| compound | space group | case | method | remark | thermopower S with 1e+18 carriers/cm³ at 300 K [μV/K] | thermopower S with 1e+19 carriers/cm³ at 300 K [μV/K] | thermopower S with 1e+20 carriers/cm³ at 300 K [μV/K] | thermopower S with 1e+21 carriers/cm³ at 300 K [μV/K] |
|---|---|---|---|---|---|---|---|---|
| SiSeS | C2/m | holes | r2SCAN + spin-orbit coupling | - | 620 | 422 | 230 | 72 |
| PbZr3O8 | #121 | hole carriers | r2SCAN + spin-orbit coupling | - | 735 | 537 | 344 | 181 |
| Ge2ON2 | #36 | hole carriers | HSE06 + spin-orbit coupling | - | 637 | 440 | 251 | 105 |
| cristobalite-type phosphorus oxynitride | #24 | hole carriers | HSE06 + spin-orbit coupling | - | 588 | 390 | 201 | 65 |
| In7Te10 | R32 | electrons | r2SCAN + spin-orbit coupling | The undoped crystal's own electrons and holes change the coefficient by 10 μV/K or more up to 10¹⁸ per cm³ at 900 K, and the second set's often at heavier doping and lower temperature too. Those values hang on the gap, and on giving electrons and holes the same relaxation time. r2SCAN usually makes a gap too narrow. In the DFT code and without spin-orbit coupling, HSE06 gives these bands a gap of 1.72 eV | -601 | -404 | -215 | -53 |
| Ca3Ir(CN)3 | #176 | conduction electrons | HSE06 + spin-orbit coupling | - | -457 | -263 | -99 | -24 |
| Ba3Nb2O2(PO4)4 | #2 | hole carriers | r2SCAN + spin-orbit coupling | - | 644 | 446 | 251 | 76 |
| Sr3La4O9 | #9 | conduction electrons | HSE06 + spin-orbit coupling | - | -581 | -384 | -193 | -60 |